First-principles data

According to transition-state theory on r2SCAN+rVV10, the reaction [C4H9S]* + ZrCl4 → Cl* + [C4H9S]ZrCl3 at a full inhibitor layer of butanethiol (bound by BuSH + OH* → C4H9S* + H2O; 3.3 per nm²) on amorphous HfO2 with 6.7 OH per nm² (1.19 nm² cell, gas at 10 Pa) (remark: not checked against measurements; in the adsorbed product the ligand only bridges to the surface; no saddle was found; one patch of a glass that a learned potential made; the products lie above the transition state; with estimated vibrations) has a log10 of the net rate per site in s⁻¹, ignoring competing reactions (150 °C) of -0.5, a log10 of the net rate per site in s⁻¹, ignoring competing reactions (250 °C) of 3.4 and a log10 of the net rate per site in s⁻¹, ignoring competing reactions (350 °C) of 3.9.